{"formula": "bare W(110)", "case": "surface W atom (bonded to 10 W, and to Ru of the adsorbate; 0.1 Å above the adsorbate-free surface's top heavy atom) beside the adsorbed product of the step Ru(dmbd)(CO)3 → Ru(dmbd)(CO)2* + CO* (dmbd = 2,3-dimethylbutadiene), coverage 0.88 per nm²", "xc": "r2SCAN ΔSCF on r2SCAN+rVV10 geometries", "remark": "its lab check passed, but had no case like this; the product may have lower forms", "W 4f7/2 core-level binding energy relative to EF (calibrated against one experimental peak) [eV]": 31.43, "W 4f7/2 relative binding energy (substrate line set to zero) [eV]": 0.04, "initial-state contribution to the W 4f7/2 core-level shift relative to the substrate peak [eV]": 0.16, "final-state contribution to the W 4f7/2 core-level shift relative to the substrate peak [eV]": -0.12}